Computed values

## diamond cubic elemental silicon (Fd-3m), Bi_Si–C_Si pair, net spin 0 μB at charge +1 and 1 μB at charge 0
DD-r2SCAN + one-dimensional multiphonon theory with HSE06 coupling results
remark: from an extrapolated curve; depends on where the coupling is taken; such values missed their lab check badly, and real capture can be far faster
σp (direct multiphonon, 300 K, q = 0): 9.1e-18 cm²

## OH-saturated 4H-SiC(0001), each outermost Si carrying one OH, ordered monolayer of the aminosilane C16H37NSi (O-H* + R-SiMe2(NMe2) → O-SiMe2R* + HNMe2, R = dodecyl), 2.44 molecules per nm², 1 per cell
optB88-vdW on rev-vdW-DF2 geometries results
remark: this kind of calculation missed its lab check; on the hexagonally stacked one of this polytype's two terraces; such changes were mostly too negative; the uncoated slab has two close forms, which differ in work function
vacuum level shift ΔE_vac on coating, excluding band bending: -0.19 eV

## ordered GeSe0.75S0.25 (P-1), Bi_Ge defect, an ordered alloy, on the 2i site with 1 S + 2 Se neighbours at a mean 2.53 Å
DFT-HSE06 results
remark: spin-orbit coupling matters here, and is left out; this method missed its lab check
(+/-) defect level above the top of the valence band: 1.19 eV
(+/-) defect level below the bottom of the conduction band: 0.28 eV

## P diffusion along the Σ5 (210)[001] symmetric tilt grain boundary in fcc Ir
RPBE results
remark: the same calculation in r2SCAN missed its lab check
Ea along [001], with any defect formation energy included: 1.55 eV
Ea along [1-20], with any defect formation energy included: 1.82 eV
activation energy difference relative to bulk diffusion, along the easiest direction: -0.51 eV
Ea,gb(min) − Ea,bulk + ΔE_seg: -2.47 eV

## monoclinic hafnium(IV) oxide, C_O–V_O pair, on the O site with 4 Hf neighbours at a mean 2.20 Å and the O site with 3 Hf neighbours at a mean 2.08 Å, net spin 0 μB at charge +2 and 1 μB at charge +1, in a metastable form at charge +2
HISS results
remark: one charge is never the lowest (negative U); a lower electronic state was found; the host also self-traps holes; such values missed their lab check
vertical optical emission energy, defect to valence band, charge +1 before capture: 0.74 eV
optical ionization energy (vertical) for hole detrapping from charge +2: 5.86 eV

## hexagonal La2O3 (P-3m1), interstitial O, net spin 0 μB at charge 0 and 1 μB at charge -1, in a metastable form at charge 0
DFT-HSE06 results
remark: one charge is never the lowest (negative U)
ΔQ (0/-1): 6.29 amu^½ Å
largest shift in atomic position between the relaxed 0 and -1 charge states: 0.93 Å

## Cl diffusion along the coherent interface of Ir(111) with Ru(0001), matched at 1:1 surface cells, rotated by 0°, Ru strained by 0.5% and 0.5%
DFT-r2SCAN results
remark: this method missed its lab check; an idealized interface; the defect probably lies lower away from the interface
activation energy difference relative to bulk diffusion, along the easiest direction: 0.29 eV
Ea,gb(min) − Ea,bulk + ΔE_seg: -0.21 eV

## alpha-Al2O3 (R-3c), Y on Al's site next to interstitial O, charge 0, C1 symmetry, local vibrational mode: the highest of 2, mainly a stretch of O-O
PBEsol at r2SCAN's lattice results
remark: its lab check passed, but had no case like this
harm. freq.: 1074 1/cm